Simulation summary

reaction WF5(NCO)(g) + e⁻ → WF4(NCO)⁺(g) + F(g) + 2e⁻; r2SCAN-D4//ωB97X-D3(BJ) (remark: not checked against measurements); thermochemical reaction threshold ΔE(0 K): 13.30 eV
reaction SnH(SiH3)(g) + e⁻ → SnH(g) + SiH3⁻(g); B2GP-PLYP-D3(BJ)//ωB97X-D3(BJ) (remark: not checked against measurements); thermochemical reaction threshold ΔE(0 K): 0.95 eV
gas-phase dissociative ionization e⁻ + Ga(allyl)Me2 → Ga(allyl)Me + CH3⁺ + 2 e⁻; ωB97M-V//ωB97X-D3(BJ) (remark: not checked against measurements); thermochemical reaction threshold ΔE(0 K): 12.93 eV
gas-phase dissociative electron attachment e⁻ + Mg(OEt)2 → Mg(OEt)⁻ + OEt; ωB97M-V//ωB97X-D3(BJ) (remark: not checked against measurements; a structure keeps a stray imaginary mode); thermochemical reaction threshold ΔE(0 K): 2.74 eV
gas-phase dissociative ionization e⁻ + Ga(Me-amd) → Ga + Me-amd⁺ (rearranged) + 2 e⁻, Me-amd: N,N'-dimethylacetamidinato; ωB97M-V//ωB97X-D3(BJ) (remark: not checked against measurements); thermochemical reaction threshold ΔE(0 K): 11.79 eV
the gas-phase dissociative ionization e⁻ + IrCp(CO) → Ir(CO)⁺ + Cp + 2 e⁻; ωB97M-V//ωB97X-D3(BJ) (remark: not checked against measurements; a ground state's spin is unsure); thermochemical reaction threshold ΔE(0 K): 11.58 eV
MoS + F⁻ channel of DEA to gaseous MoSF; CCSD(T)//ωB97X-D3(BJ) (remark: not checked against measurements; some of this molecule's thresholds have a large triples correction); thermochemical reaction threshold ΔE(0 K): 2.36 eV
dissociative attachment of a free electron to BH2(OH) (gas phase, products BH(OH)⁻ and H); ωB97M-V//ωB97X-D3(BJ) (remark: not checked against measurements); thermochemical reaction threshold ΔE(0 K): 4.33 eV
gas-phase dissociative electron attachment e⁻ + YCl2(NEtMe) → YCl2 + NEtMe⁻; B2GP-PLYP-D3(BJ)//ωB97X-D3(BJ) (remark: not checked against measurements); thermochemical reaction threshold ΔE(0 K): 3.22 eV
gas-phase ion-pair formation e⁻ + MoCl(OEt) → Mo(OEt)⁺ + Cl⁻ + e⁻; B2GP-PLYP-D3(BJ)//ωB97X-D3(BJ) (remark: not checked against measurements); thermochemical reaction threshold ΔE(0 K): 7.80 eV
dissociative electron attachment to gas-phase Ni(CO)2(NH3) producing Ni(CO)2⁻ and NH3; CCSD(T)//ωB97X-D3(BJ) (remark: not checked against measurements; spin-contaminated); thermochemical reaction threshold ΔE(0 K): 0.69 eV
the gas-phase ion-pair formation e⁻ + Co(allyl) → Co⁺ + allyl⁻ + e⁻; r2SCAN-D4//ωB97X-D3(BJ) (remark: not checked against measurements); thermochemical reaction threshold ΔE(0 K): 9.47 eV
gas-phase dissociative electron attachment e⁻ + SbCl2(NHMe) → SbCl(NHMe) + Cl⁻; B2GP-PLYP-D3(BJ)//ωB97X-D3(BJ) (remark: not checked against measurements); thermochemical reaction threshold ΔE(0 K): -0.04 eV
reaction TaCl(g) + e⁻ → Ta⁺(g) + Cl⁻(g) + e⁻; PBE0-D3(BJ)//ωB97X-D3(BJ) (remark: not checked against measurements; includes a large, rough spin-orbit shift; a ground state's spin is unsure; an atom's spin-orbit lowering may be too small); thermochemical reaction threshold ΔE(0 K): 8.21 eV
gas-phase dissociative electron attachment e⁻ + AlMe2(NMe2) → AlMe(NMe2)⁻ + CH3; B2GP-PLYP-D3(BJ)//ωB97X-D3(BJ) (remark: not checked against measurements); thermochemical reaction threshold ΔE(0 K): 2.59 eV
gas-phase dissociative electron attachment e⁻ + HfCl(OMe) → Hf(OMe) + Cl⁻; PBE0-D3(BJ)//ωB97X-D3(BJ) (remark: not checked against measurements; the spin-orbit correction may lower a closed shell slightly too much); thermochemical reaction threshold ΔE(0 K): 1.60 eV
electron-induced loss of a singly charged chlorine cation from gas-phase VCl3(NCO) leaving neutral VCl2(NCO) and 2 free electrons; B2GP-PLYP-D3(BJ)//ωB97X-D3(BJ) (remark: not checked against measurements; an electronic state is unsure); thermochemical reaction threshold ΔE(0 K): 16.32 eV
gas-phase dissociative electron attachment e⁻ + nHexNH2 → CH3CH2CH2CH2CH2CH2⁻ + NH2, parent molecule: hexylamine; CCSD(T)//ωB97X-D3(BJ) (remark: not checked against measurements); thermochemical reaction threshold ΔE(0 K): 3.53 eV
the gas-phase dissociative electron attachment e⁻ + Ga(OSiH3) → Ga⁻ + SiH3O; PBE0-D3(BJ)//ωB97X-D3(BJ) (remark: not checked against measurements; an atom's spin-orbit lowering may be too small); thermochemical reaction threshold ΔE(0 K): 4.53 eV
gas-phase dissociative electron attachment e⁻ + SiH2(OiPr) → SiH(OiPr) + H⁻; PBE0-D3(BJ)//ωB97X-D3(BJ) (remark: not checked against measurements); thermochemical reaction threshold ΔE(0 K): 1.79 eV
SiCl3CH2SiCl2 + Cl⁻ channel of DEA to gaseous CH2(SiCl3)2, parent molecule: bis(trichlorosilyl)methane; PBE0-D3(BJ)//ωB97X-D3(BJ) (remark: not checked against measurements); thermochemical reaction threshold ΔE(0 K): 1.13 eV
gas-phase electron-impact dissociative ionization e + MoH(CO)4 → MoH(CO)3⁺ + CO + 2e; ωB97M-V//ωB97X-D3(BJ) (remark: not checked against measurements); thermochemical reaction threshold ΔE(0 K): 8.50 eV
gas-phase dissociative ionization e⁻ + GaH2(NEtMe) → GaH2 + NEtMe⁺ (rearranged) + 2 e⁻; B2GP-PLYP-D3(BJ)//ωB97X-D3(BJ) (remark: not checked against measurements); thermochemical reaction threshold ΔE(0 K): 8.66 eV
dissociative attachment of a free electron to GeHF2 (gas phase, products GeHF⁻ and F); B2GP-PLYP-D3(BJ)//ωB97X-D3(BJ) (remark: not checked against measurements); thermochemical reaction threshold ΔE(0 K): 2.95 eV
gas-phase dissociative ionization e⁻ + HfCp(OMe)2 → Hf(OMe)2 + Cp⁺ + 2 e⁻; ωB97M-V//ωB97X-D3(BJ) (remark: not checked against measurements); thermochemical reaction threshold ΔE(0 K): 12.40 eV
gas-phase dissociative ionization e⁻ + (SiMe2OMe)2O → CH3OSi(CH3)2OSi(CH3)2OCH2⁺ (rearranged) + H + 2 e⁻, parent molecule: 1,3-dimethoxytetramethyldisiloxane; ωB97M-V//ωB97X-D3(BJ) (remark: not checked against measurements); thermochemical reaction threshold ΔE(0 K): 9.73 eV
the gas-phase dissociative electron attachment e⁻ + BMe(NEtMe) → BMe + NEtMe⁻; r2SCAN-D4//ωB97X-D3(BJ) (remark: not checked against measurements); thermochemical reaction threshold ΔE(0 K): 3.80 eV
the gas-phase dissociative ionization e⁻ + ZrCl3(OSiH3) → ZrCl2(OSiH3) + Cl⁺ + 2 e⁻; B2GP-PLYP-D3(BJ)//ωB97X-D3(BJ) (remark: not checked against measurements); thermochemical reaction threshold ΔE(0 K): 17.91 eV
gas-phase dissociative ionization e⁻ + GeCl(NMe2) → GeCl⁺ + NMe2 + 2 e⁻; ωB97M-V//ωB97X-D3(BJ) (remark: not checked against measurements); thermochemical reaction threshold ΔE(0 K): 10.59 eV
the gas-phase dissociative electron attachment e⁻ + GeH2(NH2) → GeH2⁻ + NH2; PBE0-D3(BJ)//ωB97X-D3(BJ) (remark: not checked against measurements); thermochemical reaction threshold ΔE(0 K): 1.44 eV
the gas-phase dissociative ionization e⁻ + HfCp(NMe2)2 → HfCp(NMe2) + NMe2⁺ + 2 e⁻; B2GP-PLYP-D3(BJ)//ωB97X-D3(BJ) (remark: not checked against measurements; a ground state's spin is unsure; the ion is taken intact, though it has a lower isomer); thermochemical reaction threshold ΔE(0 K): 12.89 eV
gas-phase dissociative ionization e⁻ + SiCl2(SMe2) → SiCl(SMe2) + Cl⁺ + 2 e⁻; PBE0-D3(BJ)//ωB97X-D3(BJ) (remark: not checked against measurements); thermochemical reaction threshold ΔE(0 K): 17.18 eV